First-principles data

[PBEsol on HSE06 geometries] MgO, F-Sc pair (F_O–Sc_Mg), charge 0, spin 1, about Cs symmetry (remark: the ground state is unsure; not a gapped ground state in this method): N↑ − N↓ summed over all F atoms = 0.14 electrons, N↑ − N↓ summed over all Mg atoms = 0.61 electrons, N↑ − N↓ summed over all O atoms = 0.46 electrons, N↑ − N↓ summed over all Sc atoms = 0.79 electrons
[PBEsol on HSE06 geometries] orthorhombic HfO2 (#29), F-F pair (F_O–F_O), charge +1, spin 1/2, on the O site with 3 Hf at a mean 2.10 Å and the O site with 3 Hf at a mean 2.10 Å, about C1 symmetry (remark: this charge is never the stable one; the electron may be partly the host's own): N↑ − N↓ summed over all F atoms = 0.07 electrons, N↑ − N↓ summed over all Hf atoms = 0.62 electrons, N↑ − N↓ summed over all O atoms = 0.31 electrons
[r2SCAN on HSE06 geometries] GaN, In-F pair (In_Ga–F_i), charge 0, spin 1/2, about C1 symmetry (remark: this charge is never the stable one): N↑ − N↓ summed over all F atoms = 0.07 electrons, N↑ − N↓ summed over all Ga atoms = -0.01 electrons, N↑ − N↓ summed over all In atoms = 0.00 electrons, N↑ − N↓ summed over all N atoms = 0.94 electrons
[PBEsol on HSE06 geometries] monoclinic ZrO2 (P21/c), F on O's site next to Y on Zr's site, charge +1, spin 1/2, on the O site with 3 Zr at a mean 2.09 Å, about C1 symmetry: N↑ − N↓ summed over all F atoms = 0.00 electrons, N↑ − N↓ summed over all O atoms = 1.05 electrons, N↑ − N↓ summed over all Y atoms = 0.00 electrons, N↑ − N↓ summed over all Zr atoms = -0.05 electrons